Computed values

When ThRu2 (Fd-3m) (-1% biaxial strain in the (001) plane) is calculated with SCAN (remark: doubtful: the average over energy may be far from the value at the Fermi level itself, and can even change the other way), the D(E) averaged from about 0.2 eV below to about 0.2 eV above E_F is 1.114 states/eV per atom. We ran GGA-PBE on Ge3Si2C3 (P3m1, #156) and found that its D(E) averaged from about 0.2 eV below to about 0.2 eV above E_F is 0.199 states/eV per atom. When the manganese vanadium carbide MnVC2 (P-6m2, #187) (-1% uniaxial strain along [0001]) is calculated with GGA-PBEsol, the D(E) averaged from about 0.2 eV below to about 0.2 eV above E_F is 0.372 states/eV per atom, the Fermi velocity averaged over the Fermi surface is 2.363 10⁵ m/s, the energy relative to the unstrained structure is 1.846 meV per atom and the tension-positive uniaxial stress is -6.918 GPa. When intermetallic PdPt2 (P-3m1, #164) is calculated with r2SCAN meta-GGA, the D(E) averaged from about 0.2 eV below to about 0.2 eV above E_F is 1.682 states/eV per atom and the Fermi velocity averaged over the Fermi surface is 3.661 10⁵ m/s. When Nb4P2O (P-6m2, #187) is calculated with GGA-PBE, the D(E) averaged from about 0.2 eV below to about 0.2 eV above E_F is 0.456 states/eV per atom. When FeCaCO2 (P4/mmm, #123) is calculated with GGA-PBE, the D(E) averaged from about 0.2 eV below to about 0.2 eV above E_F is 0.346 states/eV per atom, the spin polarisation near the Fermi level is -5.22 % and the maximum site-projected spin moment is 2.086 μ_B. We ran r2SCAN meta-GGA on PdPtNi2Si4 (Pm) (+4.5% uniaxial strain along [010], other dimensions held) and found that its D(E) averaged from about 0.2 eV below to about 0.2 eV above E_F is 0.252 states/eV per atom, its energy relative to the unstrained structure is 18.38 meV per atom and its tension-positive uniaxial stress is 9.496 GPa. When RuNiGe2 (P21/m) is calculated with GGA-PBEsol, the D(E) averaged from about 0.2 eV below to about 0.2 eV above E_F is 0.413 states/eV per atom. When the zirconium tantalum carbide ZrTa4C5 (R-3m, #166) (-2% biaxial strain in the (0001) plane) is calculated with GGA-PBE, the D(E) averaged from about 0.2 eV below to about 0.2 eV above E_F is 0.278 states/eV per atom, the energy relative to the unstrained structure is 17.87 meV per atom and the ⟨σ_∥⟩ (tension positive) is -12.66 GPa. We ran revTPSS on the cadmium tin sulfide CdSnS2 (P4mm, #99) (remark: doubtful) and found that its D(E) averaged from about 0.2 eV below to about 0.2 eV above E_F is 0.112 states/eV per atom. When the tantalum nitride TaN (P6_3/mmc, #194) (-0.5% biaxial strain in the (11-20) plane) is calculated with GGA-PBE, the D(E) averaged from about 0.2 eV below to about 0.2 eV above E_F is 0.169 states/eV per atom, the Fermi velocity averaged over the Fermi surface is 4.198 10⁵ m/s, the energy relative to the unstrained structure is 1.188 meV per atom and the ⟨σ_∥⟩ (tension positive) is -3.400 GPa. When the indium nitride InN (P-6m2, #187) is calculated with GGA-PBE, the D(E) averaged from about 0.2 eV below to about 0.2 eV above E_F is 0.189 states/eV per atom, the Fermi velocity averaged over the Fermi surface is 4.011 10⁵ m/s and the total energy per atom referenced to the wurtzite (B4) structure is 576.2 meV per atom. When Si5C (P3m1) (on the lattice of Ge5C) is calculated with GGA-PBEsol, the D(E) averaged from about 0.2 eV below to about 0.2 eV above E_F is 0.071 states/eV per atom. We ran DFT-LDA on the molybdenum iron boride MoFe2B4 (Immm, #71) (+0.75% biaxial strain in the (100) plane) and found that its D(E) averaged from about 0.2 eV below to about 0.2 eV above E_F is 0.556 states/eV per atom, its spin polarisation near the Fermi level is -60.34 % and its maximum site-projected spin moment is 0.713 μ_B. We ran r2SCAN meta-GGA on intermetallic TiNbAl6 (C2/m, #12) and found that its D(E) averaged from about 0.2 eV below to about 0.2 eV above E_F is 0.315 states/eV per atom. When intermetallic LiRhAl2 (Fm-3m, #225) (+2% biaxial strain in the (001) plane, other dimensions held) is calculated with GGA-PBEsol, the D(E) averaged from about 0.2 eV below to about 0.2 eV above E_F is 0.377 states/eV per atom, the Fermi velocity averaged over the Fermi surface is 8.013 10⁵ m/s, the energy relative to the unstrained structure is 8.466 meV per atom and the ⟨σ_∥⟩ (tension positive) is 5.018 GPa. We ran GGA-PBE on intermetallic Li2TiTa (Pmm2, #25) (on the lattice of Li2ScTa) and found that its D(E) averaged from about 0.2 eV below to about 0.2 eV above E_F is 0.772 states/eV per atom and its Fermi velocity averaged over the Fermi surface is 3.258 10⁵ m/s. We ran DFT-LDA on SnVS3Se (P3m1, #156) (+3.6% shear strain between [11-20] and [1-100]) and found that its D(E) averaged from about 0.2 eV below to about 0.2 eV above E_F is 0.289 states/eV per atom, its spin polarisation near the Fermi level is 82.29 % and its maximum site-projected spin moment is 1.319 μ_B. We ran GGA-PBE on the strontium niobium tin oxide Sr2NbSnO6 (I4/m, #87) and found that its D(E) averaged from about 0.2 eV below to about 0.2 eV above E_F is 0.184 states/eV per atom. We ran GGA-PBEsol on a freestanding sheet of tantalum sulfide TaS2 (-1.5% biaxial strain in its plane) and found that its D(E) averaged from about 0.2 eV below to about 0.2 eV above E_F is 0.717 states/eV per atom, its energy relative to the unstrained structure is 7.565 meV per atom and its avg. in-plane σ_2D (tension > 0) is -2.638 N/m. We ran PBE+D4 on the lithium silver fluoride LiAgF3 (R3c, #161) and found that its D(E) averaged from about 0.2 eV below to about 0.2 eV above E_F is 0.559 states/eV per atom. When the tungsten tin telluride WSnTe4 (P3m1, #156) is calculated with DFT-LDA, the D(E) averaged from about 0.2 eV below to about 0.2 eV above E_F is 0.581 states/eV per atom. We ran r2SCAN+SOC on the lanthanum palladium bismuth antimonide LaPdBiSb (P4/nmm, #129) and found that its D(E) averaged from about 0.2 eV below to about 0.2 eV above E_F is 0.566 states/eV per atom. When Ga3AsSb2 (P3m1, #156) (+3% biaxial strain in the (0001) plane, other dimensions held) is calculated with MS2, the D(E) averaged from about 0.2 eV below to about 0.2 eV above E_F is 0.031 states/eV per atom. When the chromium iron aluminum antimonide CrFeAlSb (P2_1, #4) (+2% uniaxial strain along [001], other dimensions held) is calculated with GGA-PBE (remark: doubtful: the average over energy may be far from the value at the Fermi level itself, and can even change the other way), the D(E) averaged from about 0.2 eV below to about 0.2 eV above E_F is 0.545 states/eV per atom and the spin polarisation near the Fermi level is -41.48 %. We ran r2SCAN+rVV10 on WNbSSe3 (P3m1, #156) (+0.5% biaxial strain in the (0001) plane) and found that its D(E) averaged from about 0.2 eV below to about 0.2 eV above E_F is 0.432 states/eV per atom. When PbSnBi2 (P3m1) (+0.75% biaxial strain in the (0001) plane) is calculated with DFT-LDA, the D(E) averaged from about 0.2 eV below to about 0.2 eV above E_F is 0.292 states/eV per atom. We ran GGA-PBEsol on In2NP (P-6m2) (remark: doubtful) and found that its D(E) averaged from about 0.2 eV below to about 0.2 eV above E_F is 0.178 states/eV per atom. We ran GGA-PBE on intermetallic Li2CdSnGa2 (R3m, #160) and found that its D(E) averaged from about 0.2 eV below to about 0.2 eV above E_F is 0.370 states/eV per atom, its shear modulus (VRH average) is 14.78 GPa, its polycrystalline Young's modulus (Hill) is 38.90 GPa, its c11 is 53.00 GPa, its c12 is 29.38 GPa and its c13 is 23.00 GPa. We ran rev-vdW-DF2 on Al2SbCl (P-6m2, #187) (on the lattice of Tl2SbCl) and found that its D(E) averaged from about 0.2 eV below to about 0.2 eV above E_F is 0.276 states/eV per atom. We ran SCAN on MnAu4 (I4/m) and found that its D(E) averaged from about 0.2 eV below to about 0.2 eV above E_F is 0.283 states/eV per atom, its spin polarisation near the Fermi level is -3.69 % and its maximum site-projected spin moment is 4.185 μ_B. In the lab, it shows an ordered moment of 4.15 μB (for Mn, ordered alloy). We ran GGA-PBEsol on Cu2TlTe2 (I4/mmm) and found that its D(E) averaged from about 0.2 eV below to about 0.2 eV above E_F is 0.329 states/eV per atom.